{"compound": "ZnMn2GeO6", "space_group": "R3", "method": "DFT (r2SCAN)", "E_form [eV atom⁻¹]": -1.94}
{"compound": "SnSSe", "space_group": "P2", "method": "DFT (r2SCAN)", "remark": "doubtful: it includes the strain energy of another functional's geometry", "E_form [eV atom⁻¹]": -0.39}
{"compound": "MgLa2SiSe6", "space_group": "R-3", "method": "DFT (PBEsol)", "E_form [eV atom⁻¹]": -1.26}
{"compound": "CaSnO3", "space_group": "I4/mcm", "method": "revTPSS", "remark": "doubtful: it includes the strain energy of another functional's geometry", "E_form [eV atom⁻¹]": -2.32}
{"compound": "Sb2B3N3P2", "space_group": "R3m", "method": "rev-vdW-DF2", "E_form [eV atom⁻¹]": 0.13}
{"compound": "Mg3In2O6", "space_group": "R3m", "method": "r2SCAN+rVV10", "E_form [eV atom⁻¹]": -2.38}
{"compound": "URuSb2", "space_group": "P4/nmm", "method": "DFT (LDA)", "E_form [eV atom⁻¹]": -0.25}
{"compound": "CsKReBr6", "space_group": "F-43m", "method": "DFT (PBEsol)", "remark": "not the ground state", "E_form [eV atom⁻¹]": -1.14}